Formula; Case; Theory; Remark; Result
amorphous InGaZnO4 generated with a cooling rate of 270 K/ps; "Ga atom (bonded to 4 O; 3.59 Å from the defect) at an O vacancy holding one H (charge +1; as H on metal; the missing O was bonded to 2 In and 1 Ga; nearest metals Ga at 1.5 Å, In at 2.2 Å, In at 2.7 Å, Ga at 3.5 Å and Ga at 3.6 Å)"; DFT-r2SCAN; "such values missed their lab check; a learned potential made the glass"; "⁷¹Ga NMR quadrupolar coupling parameter C_Q -11.1 MHz; electric field gradient asymmetry parameter 0.53"
amorphous In-Ga oxide (In:Ga = 3:1); "Ga atom (bonded to 4 O; 3.46 Å from the defect) at interstitial H (charge +1; as a hydroxyl; nearest metals In at 2.4 Å, Ga at 2.7 Å, In at 2.7 Å, In at 2.8 Å and In at 2.9 Å)"; HSE06 on r2SCAN geometries; "such values missed their lab check; a learned potential made the glass"; ⁷¹Ga NMR quadrupolar coupling parameter C_Q 15.4 MHz
amorphous multicomponent oxide with In, Ga and Zn cations in a mole ratio of 4:2:3; "Ga atom (neighbours O at 1.82, 1.83, 1.91 and 1.99 Å; nearest metal Zn at 2.89 Å; 2.32 Å from the defect) at an O vacancy (charge +2; the missing O was bonded to 2 In, 1 Ga and 1 Zn; nearest metals In at 2.0 Å, Zn at 2.3 Å, Ga at 2.3 Å, In at 2.7 Å and In at 3.4 Å)"; DFT-r2SCAN; "such values missed their lab check; a learned potential made the glass; the structure isn't a minimum in HSE06"; "⁷¹Ga NMR quadrupolar coupling parameter C_Q -26.8 MHz; electric field gradient asymmetry parameter 0.59"
amorphous In-Ga mixed oxide with a molar In-to-Ga ratio of 1:5; Ga atom (bonded to 5 O at 1.88 to 2.02 Å) (the lower in coupling of 2 such), pristine, quenched model 2; LAK on r2SCAN geometries; "such values missed their lab check; a learned potential made the glass; the sign means little, as η is near 1"; ⁷¹Ga NMR quadrupolar coupling parameter C_Q -17.6 MHz
amorphous In-Ga mixed oxide with a molar In-to-Ga ratio of 1:2; "Ga atom (bonded to 4 O; 3.03 Å from the defect) at an O vacancy holding one H (charge +1; as H on metal; the missing O was bonded to 4 Ga; nearest metals Ga at 1.8 Å, Ga at 2.0 Å, Ga at 2.2 Å, Ga at 2.2 Å and Ga at 3.3 Å)"; LAK on r2SCAN geometries; "such values missed their lab check; a learned potential made the glass"; ⁷¹Ga NMR quadrupolar coupling parameter C_Q 9.6 MHz
amorphous multicomponent oxide with In, Ga and Zn cations in a mole ratio of 2:3:1; "Ga atom (bonded to 5 O; 3.50 Å from the defect) at an O vacancy (charge +2; the missing O was bonded to 2 Ga and 1 Zn; nearest metals Zn at 1.6 Å, Ga at 2.4 Å, Ga at 2.7 Å, Zn at 3.5 Å and Ga at 3.5 Å)"; DFT-r2SCAN; "such values missed their lab check; a learned potential made the glass"; "⁷¹Ga NMR quadrupolar coupling parameter C_Q -20.6 MHz; electric field gradient asymmetry parameter 0.38"
amorphous multicomponent oxide with In, Ga and Zn cations in a mole ratio of 2:1:1; "Ga atom (bonded to 4 O; 2.33 Å from the defect) at interstitial H (charge -1; as a hydroxyl; nearest metals Ga at 2.3 Å, Zn at 2.5 Å, In at 2.7 Å, In at 2.8 Å and Zn at 2.8 Å)"; LAK on r2SCAN geometries; "such values missed their lab check; a learned potential made the glass; it may ionize in a larger cell; metals trap two of the electrons, and in HSE06 such forms are almost never as stable as charge +1; includes a lasting rearrangement of the glass"; ⁷¹Ga NMR quadrupolar coupling parameter C_Q 22.8 MHz
amorphous Ga-Zn oxide (Ga:Zn = 5:1); "Ga atom (bonded to 4 O; 3.57 Å from the defect) at interstitial H (charge -1; as H on metal; nearest metals Ga at 1.6 Å, Ga at 2.1 Å, Ga at 3.0 Å, Ga at 3.1 Å and Zn at 3.3 Å)"; DFT-r2SCAN; "such values missed their lab check; a learned potential made the glass; usually not the lowest form at this charge; includes a lasting rearrangement of the glass"; "⁷¹Ga NMR quadrupolar coupling parameter C_Q 15.3 MHz; electric field gradient asymmetry parameter 0.69"
amorphous In-Ga-Zn oxide (In:Ga:Zn = 1:3:2); "Ga atom (bonded to 4 O; 3.93 Å from the defect) at an O vacancy holding one H (charge -1; as H on metal; the missing O was bonded to 3 Ga; nearest metals Ga at 1.6 Å, Ga at 1.8 Å, Ga at 2.1 Å, Ga at 3.4 Å and Ga at 3.6 Å)"; DFT-r2SCAN; "such values missed their lab check; a learned potential made the glass; metals trap two of the electrons, and in HSE06 such forms are almost never as stable as charge +1"; "⁷¹Ga NMR quadrupolar coupling parameter C_Q 12.9 MHz; electric field gradient asymmetry parameter 0.36"
amorphous multicomponent oxide with In, Ga and Zn cations in a mole ratio of 3:1:2; "Ga atom (bonded to 5 O; to 4 O without the defect; 3.27 Å from the defect) at an O vacancy (charge +2; the missing O was bonded to 2 In, 1 Ga and 1 Zn; nearest metals In at 2.1 Å, In at 2.3 Å, Ga at 2.4 Å, Zn at 2.9 Å and Ga at 3.3 Å)"; DFT-r2SCAN; "such values missed their lab check; a learned potential made the glass; includes a lasting rearrangement of the glass; the sign means little, as η is near 1"; "⁷¹Ga NMR quadrupolar coupling parameter C_Q -23.4 MHz; electric field gradient asymmetry parameter 0.98"
amorphous multicomponent oxide with In, Ga and Zn cations in a mole ratio of 1:4:1; "Ga atom (bonded to 5 O; to 6 O without the defect; 2.52 Å from the defect) at interstitial H (charge +1; as a hydroxyl; nearest metals Ga at 2.5 Å, Ga at 2.5 Å, Ga at 2.7 Å, Ga at 2.7 Å and Ga at 2.8 Å)"; LAK on r2SCAN geometries; "such values missed their lab check; a learned potential made the glass"; ⁷¹Ga NMR quadrupolar coupling parameter C_Q 16.9 MHz
amorphous multicomponent oxide with In, Ga and Zn cations in a mole ratio of 1:1:4; Ga atom (bonded to 5 O at 1.87 to 2.04 Å), pristine, quenched model 3; HSE06 on r2SCAN geometries; "such values missed their lab check; a learned potential made the glass"; ⁷¹Ga NMR quadrupolar coupling parameter C_Q -13.4 MHz